First-principles data

formula & case & functional & remark & result \\
\hline
amorphous phase of In-Ga-Zn-O with 3:1:1 cation stoichiometry & In atom (bonded to 4 O; to 5 O without the defect; 3.07 Å from the defect) at an O vacancy (charge +2; the missing O was bonded to 4 In; nearest metals In at 2.2 Å, In at 2.5 Å, In at 2.6 Å, In at 2.7 Å and In at 3.1 Å) & LAK on r²SCAN geometries & such values missed their lab check, which had only other elements; a learned potential made the glass & quadrupole coupling constant C_Q of ¹¹⁵In -87 MHz \\
gas-phase proton-transfer reaction MoOCl$_{4}$ + CH$_{3}$CH$_{2}$OH → MoO(CH$_{3}$CH$_{2}$O)Cl$_{3}$ + HCl & - & ωB97X-D3(BJ) & - & r(Mo–Cl) of the reacting bond in the first reactant 2.27 Å; Mo-Cl Mayer BO (reacting bond, reactant 1) 1.09; Mo partial charge in the first reactant (Hirshfeld scheme) 0.82 e; length of the reacting H–O bond in the second reactant 0.96 Å; MBO of the reacting H–O bond in reactant 2 0.98 \\